First-principles data

CaMgScIn [F-43m, cubic], cadmium on the magnesium site (Cd_Mg), substituted fraction x = 1/8 / rev-vdW-DF2 (remark: doubtful: it includes the strain energy of another functional's geometry) / ΔE_sub: -0.50 eV
Sc3CoZn2 [P4/mmm, tetragonal], (110)-oriented surface, 9.0 Å thick film / DFT-LDA / calculated bandgap: 0.00 eV
Ta5Mo4Pt [P4/mmm] / PET-OMAD-S (machine-learned potential) / polycrystalline shear modulus in the Voigt-Reuss-Hill approximation: 67.35 GPa / VRH-averaged elastic modulus E: 183.6 GPa / C11: 328.8 GPa / C12: 177.5 GPa / C13: 161.2 GPa / C33: 347.0 GPa
Co7Ni5 [Pmm2, orthorhombic], neutral cobalt vacancy (V_Co) (site 5 of 5), cell size N_atoms = 36 / hybrid DFT (HSE06) / density of states within about 0.4 eV of the Fermi energy: 0.301 states/eV per atom / spin polarisation in the vicinity of the Fermi level: -23.74 % / cell spin magnetic moment: 51.47 Bohr magnetons / largest on-site spin moment: 2.176 Bohr magnetons